GW (G0W0@PBE) predicts that A-type Y2O3 (P-3m1) (+2% biaxial strain in the (10-10) plane) has a computed smallest direct gap of 5.908 eV. Experiment gives unstrained Y2O3 (Ia-3) a band gap of 5.6 eV (approximate).
PBEsol predicts that Al2PAs (R3m) (-3% biaxial strain in the (0001) plane) has a strain normal to the (0001) plane of 1.727 %.
PBEsol predicts that BaSi2Zr (No. 38) has a formation energy of -0.42 eV/atom.
PET-OMat-S (machine-learned potential) predicts that Ba2Hf3O9Pb (No. 123) (biaxial ε∥ = +1.5%, (110) plane) has a volume of 15.0 Å³/atom.